DFT results

Cu2ZnSnS4 [Fmm2] by r2SCAN meta-GGA => total energy with respect to the I-4-ordered phase 2.765 meV atom⁻¹
Cd2SnGeP4 [Aem2, no. 39] by GGA-PBEsol => total energy with respect to the I-4-ordered phase 26.92 meV atom⁻¹
SiGeS4 [C2, no. 5] by HSE06 hybrid DFT => total energy with respect to the I-4-ordered phase 3.119 meV atom⁻¹
Ag4Cl2IBr [Aem2] by GGA-PBEsol => total energy with respect to the I-4-ordered phase 0.942 meV atom⁻¹